DFT results

With r²SCAN on r²SCAN+rVV10 geometries, we obtain for a surface Al atom (bonded to 6 Ni and 2 Al, and to F of the adsorbate; 0.1 Å above the adsorbate-free surface's top heavy atom) beside reacted CF2 (split into CF (on Al and Ni) and F (on Al)) on clean NiAl(110) surface (adsorbed at a surface density of 1.08 × 10¹⁴ per cm²) (remark: other products may be lower) a ground-state Bader charge of Al of 1.75 e and a Q_Bader of Al (final state, incl. core-hole charge) of 0.39 e.
With RPBE on rescaled r²SCAN geometries, we obtain for the H-N pair (interstitial H and interstitial N) in Mo [Im-3m] (108-site supercell) (remark: not checked against measurements; the interaction reaches far, so further shells and periodic images may matter; only an order of magnitude, with no vibrational entropy) a log₁₀ K_pair at 100 °C (dilute-limit equilibrium ratio of pair concentration to the product of isolated-solute concentrations, all per host atom) of 1.7 and a log₁₀ K_pair at 400 °C (dilute-limit equilibrium ratio of pair concentration to the product of isolated-solute concentrations, all per host atom) of 1.2.
Calculations on P21/c ZrO2 with 6.25% of the cations replaced by Co, charge-balanced by O vacancies at 3.12% site concentration (0 GPa, Zr30Co2O62 quasirandom supercell, single configuration) with r²SCAN+rVV10 yield a CN_eff(Co) of 5.5, a mean bond distance of Co to its bonded neighbours of 2.113 Å, a CN_eff(Zr) of 6.6, a mean bond distance of Zr to its bonded neighbours of 2.134 Å, a CN_eff(O) of 3.4 and a mean bond distance of O to its bonded neighbours of 2.135 Å.
With r²SCAN, we obtain for an O atom (bonded to 4 In; 3.60 Å from the defect) at an O vacancy (charge 0; the missing O was bonded to 4 In; nearest metals In at 2.2 Å, In at 2.2 Å, In at 2.4 Å, In at 2.4 Å and In at 3.1 Å) in amorphous In-Ga-Zn oxide (In:Ga:Zn = 4:2:3) (remark: such values missed their lab check; a learned potential made the glass) a NQCC C_Q for ¹⁷O of 3.19 MHz and an EFG tensor asymmetry of 0.38.
Calculations on the reaction 3/2 Zn(C2H5)2(g) + 1/2 [RhCl3]2(g) → Rh(s) + 3/2 ZnCl2(g) + 3/2 C2H4(g) + 3/2 C2H6(g) with ωB97M(2) with measured sublimation enthalpies (remark: the same calculation in ωB97M-V missed its lab check) yield a heat of reaction at 298 K (ΔH) of -4.62 eV.
With harmonic transition-state theory on optB88-vdW//rev-vdW-DF2, we obtain for the reaction TaH3Cp2* → TaH3(Cp)* + (Cp)* on Si-terminated TaSi2(10-12) (remark: the same calculation in rev-vdW-DF2 missed its lab check on barriers; it probably has a faster way to split; DFT didn't follow the whole path) a lg(k_fwd/s⁻¹) at 200 °C of 4.0, a lg(k_fwd/s⁻¹) at 300 °C of 5.6, a lg(k_fwd/s⁻¹) at 400 °C of 6.7 and a log10 of the reactive uptake coefficient per gas-surface collision at T = 300 °C of -0.3.
Calculations on one C atom on free-standing monolayer h-BN with a divacancy with rev-vdW-DF2 on r²SCAN+rVV10 geometries (remark: r2SCAN+rVV10 missed the one such barrier measured; the top is a crossing of two spin states, not a saddle; partly strain, at r2SCAN+rVV10's lattice constant) yield a relative energy ΔE at the permeation TS (vs. free atom) of -8.35 eV.
Calculations on S on O's site in beta-Ga2O3 [C2/m] (charge 0, on the O site with 3 Ga at 1.84 to 1.94 Å) with r²SCAN (remark: such values missed their lab check) yield an initial-state O 1s core-level binding-energy shift relative to the perfect crystal, averaged over 4 atoms 2.8 Å from the defect center of -0.14 eV, an initial-state chemical shift of the oxygen 1s binding energy for one atom 2.9 Å from the centre of the defect, referenced to the perfect lattice of 0.01 eV, a mean O 1s BE shift vs. defect-free bulk in the initial-state approximation (2 atoms 3.1 Å from the defect centre, lower-valued of 2 groups at this distance) of -0.02 eV, an initial-state O 1s core-level binding energy shift relative to the pristine crystal for an atom 3.1 Å from the defect center (higher value of 2 inequivalent site types at that distance) of 0.05 eV and an initial-state O 1s core-level binding-energy shift relative to the perfect crystal, averaged over 2 atoms 3.2 Å from the defect center of 0.14 eV.
Calculations on an O vacancy in baddeleyite (ZrO2) (O site (3 × Zr, 2.05–2.16 Å), q = +2) with r²SCAN yield a Bader atomic charge at a single O site (distance to defect centre: 2.2 Å) of -1.38 e, a mean Bader charge per atom for 3 Zr atoms lying 2.3 Å from the defect center of 2.62 e, a Bader atomic charge at a single O site (distance to defect centre: 2.4 Å) of -1.32 e, a Bader atomic charge at a single O site (distance to defect centre: 2.5 Å) of -1.32 e, a mean Bader charge per atom for 3 O atoms lying 2.7 Å from the defect center of -1.31 e and a mean Bader charge per atom for 3 O atoms lying 3.0 Å from the defect center of -1.36 e.
Calculations on rhombohedral TiCl2 [R3m, no. 160] with RPBE//rev-vdW-DF2 (remark: not checked against measurements) yield a heat of formation of -1.39 eV per atom. In the lab, TiCl2 (P-3m1) shows a formation enthalpy of -515.47 kJ/mol, or -1.7808 eV/atom (single crystal, 298.15 K, reaction calorimetry).
With LDA on PBEsol geometries, we obtain for randomly distributed Cl_N substitutional defects in hexagonal TaN [P-6m2, no. 187] (defect-to-lattice-site ratio 2.9:100, corresponding to 6% of the nitrogen positions) a DOS at EF of 0.14 states/(eV atom).
With r²SCAN+rVV10//rev-vdW-DF2, we obtain for CH3C(CH2)CH3 ligand detachment from Rh(CH3C(CH2)CH3)Cl2* to give RhCl2* and CH3C(CH2)CH3* on the Al/Rh termination of RhAl(110) (remark: the same calculation in rev-vdW-DF2 missed its lab check; no saddle, as the path falls straight to the products) an E_max(proposed path) − E(adsorbed reactant) of 0.49 eV.